Formula  Case  Functional  Remark  ⁷¹Ga quadrupole coupling C_Q (eQV_zz/h) [MHz]  Quadrupolar asymmetry parameter ηQ
low-density a-InGaZnO₄ model with ρ = 5.24 g·cm⁻³  Ga atom (with a share of the trapped electrons; neighbours O at 1.87, 1.89 and 1.92 Å; nearest metal Zn at 2.46 Å; 3.07 Å from the defect) at interstitial H (charge -1; as a hydroxyl; nearest metals Zn at 2.7 Å, In at 2.7 Å, Ga at 3.0 Å, Ga at 3.1 Å and In at 3.2 Å)  HSE06 on r²SCAN geometries  such values missed their lab check; a learned potential made the glass; metals trap two of the electrons, and in HSE06 such forms are almost never as stable as charge +1; includes a lasting rearrangement of the glass; the sign means little, as η is near 1  12.5  0.88